Computed values

## Cs6Cd2O5 [Cm, No. 8]
r2SCAN with spin–orbit coupling results
energy separation of the spin-split valence bands: 5 meV
SOC-induced conduction-band spin splitting: 0.00 meV

## Na4CaP2 [R-3m]
r2SCAN with spin–orbit coupling results
energy separation of the spin-split valence bands: 0.00 meV
linear spin-splitting coefficient for holes: 0.00 eV Å
SOC-induced conduction-band spin splitting: 0.00 meV
conduction-band spin-splitting constant α: 0.00 eV Å

## Cs3K2InCl6 [C2/m, No. 12]
r2SCAN with spin–orbit coupling results
energy separation of the spin-split valence bands: 0.00 meV
linear spin-splitting coefficient for holes: 0.00 eV Å
SOC-induced conduction-band spin splitting: 0.00 meV
conduction-band spin-splitting constant α: 0.00 eV Å

## cubic perovskite KMgH3
r2SCAN with spin–orbit coupling results
energy separation of the spin-split valence bands: 0.00 meV
linear spin-splitting coefficient for holes: 0.00 eV Å
SOC-induced conduction-band spin splitting: 0.00 meV
conduction-band spin-splitting constant α: 0.00 eV Å

## Tl2SnI4 [Cmmm, No. 65]
r2SCAN with spin–orbit coupling results
energy separation of the spin-split valence bands: 0.00 meV
linear spin-splitting coefficient for holes: 0.00 eV Å
SOC-induced conduction-band spin splitting: 0.00 meV
conduction-band spin-splitting constant α: 0.00 eV Å

## Hg2PdF4 [Immm, No. 71]
r2SCAN with spin–orbit coupling results
energy separation of the spin-split valence bands: 0.00 meV
linear spin-splitting coefficient for holes: 0.00 eV Å
SOC-induced conduction-band spin splitting: 0.00 meV
conduction-band spin-splitting constant α: 0.00 eV Å

## BaCdAs2O7 [P-1, No. 2]
r2SCAN with spin–orbit coupling results
energy separation of the spin-split valence bands: 0.00 meV
linear spin-splitting coefficient for holes: 0.00 eV Å
SOC-induced conduction-band spin splitting: 0.00 meV
conduction-band spin-splitting constant α: 0.00 eV Å

## Ag4B9Se9 [P-1]
r2SCAN with spin–orbit coupling results
energy separation of the spin-split valence bands: 0.00 meV
linear spin-splitting coefficient for holes: 0.00 eV Å
SOC-induced conduction-band spin splitting: 0.00 meV
conduction-band spin-splitting constant α: 0.00 eV Å

## Ba2AuScO6 [Fm-3m]
r2SCAN with spin–orbit coupling results
energy separation of the spin-split valence bands: 0.00 meV
linear spin-splitting coefficient for holes: 0.00 eV Å
SOC-induced conduction-band spin splitting: 0.00 meV
conduction-band spin-splitting constant α: 0.00 eV Å

## Cs2Au2ZrTe4 [C222, No. 21]
r2SCAN with spin–orbit coupling results
energy separation of the spin-split valence bands: 10 meV
linear spin-splitting coefficient for holes: 0.28 eV Å
SOC-induced conduction-band spin splitting: 18 meV
conduction-band spin-splitting constant α: 0.47 eV Å

## MgAu2F8 [C2/m, No. 12]
r2SCAN with spin–orbit coupling results
energy separation of the spin-split valence bands: 0.00 meV
linear spin-splitting coefficient for holes: 0.00 eV Å
SOC-induced conduction-band spin splitting: 0.00 meV
conduction-band spin-splitting constant α: 0.00 eV Å

## CHCl3 [Pnma]
r2SCAN with spin–orbit coupling results
energy separation of the spin-split valence bands: 0.00 meV
linear spin-splitting coefficient for holes: 0.00 eV Å
SOC-induced conduction-band spin splitting: 0.00 meV
conduction-band spin-splitting constant α: 0.00 eV Å